Calculated properties

crystal & symmetry & case & method & remark & result & observed \\
\hline
indium gallium oxide (InGaO$_3$) & R-3 & (0001) face, 14.1 Å film & PET-OMAD-S (machine-learned potential) & - & surface formation energy 1.16 J/m^2 & - \\
IrAl3 & P63/mmc & - & GGA-PBE & - & lattice constant a 4.298 angstrom; cell parameter along the c axis 7.798 angstrom; mass per unit volume 7.271 g/cc; mean distance to the closest neighbouring atom 2.524 angstrom; smallest interatomic separation 2.482 angstrom & c = 7.756 Å (Na3As type) \\
ordered Mg$_{0.8}$Zn$_{0.2}$O(100) & C2/m & 4.3 Å film & WC & - & theoretical E$_g$ (direct) 0.592 eV & - \\
ordered Cd$_{0.75}$Zn$_{0.25}$Se$_{0.5}$Te$_{0.5}$ & P3m1 & - & Stillinger-Weber (force field) & - & cell volume per atom 29.2 A^3/atom & - \\
molybdenum & - & substitutional Mn (MnMo), 1 in 32 & MACE-MPA-0 (machine-learned potential) & - & substitution energy 0.33 eV & - \\
Cr2SbTe & P-6m2 & (11-20) surface, 8.0 Å film & HSE06 & doubtful: this k-mesh is coarse for a metal & work function 4.87 eV & - \\
indium(I) chloride(001) & Cmcm & 11.2 Å film & GGA-PBEsol & - & CBM depth below vacuum 3.48 eV & - \\
bismuth indium selenide (BiInSe$_3$) & R3m & freestanding sheet, 2 layers & LDA & doubtful & electron band mass 0.14 m0 & - \\
Pb4CdSTe4 & R3m & (11-20) surface, 8.8 Å film & HSE06 & - & theoretical E$_g$ (direct) 1.751 eV & - \\
InGaSSe & R3m & Cl substituting for S (next to 3 In), 1 in 8 & r²SCAN+D3(BJ) & - & lattice constant a 3.801 angstrom; cell parameter along the c axis 48.68 angstrom; doped-site bond distance d$_{avg}$, averaged over the 3 nearest neighbours 2.728 angstrom; per-atom volume change ΔV/V$_0$ 0.289 % & - \\
copper(I) sulfide & - & (001)-oriented film, about 8 Å thick & LDA & - & theoretical energy band gap 0.94 eV & - \\
CrBr$_2$Cl & - & freestanding sheet & GGA-PBEsol & - & formation enthalpy -1.02 eV/atom & - \\
CaF2 & Pmc21 & (010) surface, 12.5 Å film & GGA-PBEsol & - & surface formation energy 0.75 J/m^2 & CaF2 (Fm-3m): surface energy 0.45 J/m² (experimental) \\
Y2Ru2O7 & Fd-3m & neutral O vacancy (next to 4 Y), 44-atom cell, from the pure elements & GGA-PBE & doubtful: it includes the strain energy of another functional's geometry & formation energy 5.52 eV & - \\
V-Mo-Ni compound VMoNi$_4$ & C2/m & (110) face, 9.8 Å film & r²SCAN & doubtful: it includes the strain energy of another functional's geometry & surface formation energy 3.06 J/m^2 & - \\
In3P2As & Imm2 & (010) surface, 19.2 Å film & HSE06 & - & ionization potential (IP) 5.40 eV & - \\